{"formula": "InGaZnO₄ with an amorphous structure", "case": "Zn atom (bonded to 5 O; to 4 O without the defect; 2.41 Å from the defect) at interstitial H (charge -1; as a hydroxyl; nearest metals Zn at 2.2 Å, Zn at 2.4 Å, In at 2.8 Å, Ga at 2.9 Å and Zn at 3.1 Å)", "xc": "r2SCAN", "remark": "such values missed their lab check; a learned potential made the glass; metals trap two of the electrons, and in HSE06 such forms are almost never as stable as charge +1; includes a lasting rearrangement of the glass", "⁶⁷Zn NMR quadrupolar coupling parameter C_Q [MHz]": 43.1, "quadrupolar asymmetry parameter η_Q": 0.73}